Simulation summary

At the Boltzmann equation in the hybrid HSE06 level, HfSnO4 (space group Cmmm) (temperature: 300, grain: 20) shows a mean phonon thermal conductivity at 300 K from Boltzmann transport with the HSE06 hybrid functional of 33.77 W/mK, a κL along the lowest-κ direction at 300 K (HSE06, BTE) of 25.05 W/mK, an anisotropy factor κ_lat(max)/κ_lat(min) at T = 300 K from the BTE with the HSE06 hybrid functional of 1.93, a HSE06 mean relative line width of the phonon modes at 300 K from the Peierls-Boltzmann equation of 1.03 %, a fractional contribution of the wave-like channel to κph at T = 300 K (BTE, HSE06 force constants) of 1.02 % and a HSE06 mean lattice thermal conductivity κ_lat at 300 K including boundary scattering in 20 nm grains of 9.6 W/mK.
At the Boltzmann equation in the hybrid HSE06 level, Al6TeO12 (space group R-3) (temperature: 300) shows a mean phonon thermal conductivity at 300 K from Boltzmann transport with the HSE06 hybrid functional of 21.72 W/mK, a κL along the lowest-κ direction at 300 K (HSE06, BTE) of 20.93 W/mK, an anisotropy factor κ_lat(max)/κ_lat(min) at T = 300 K from the BTE with the HSE06 hybrid functional of 1.11, a HSE06 mean relative line width of the phonon modes at 300 K from the Peierls-Boltzmann equation of 0.70 % and a fractional contribution of the wave-like channel to κph at T = 300 K (BTE, HSE06 force constants) of 3.14 %.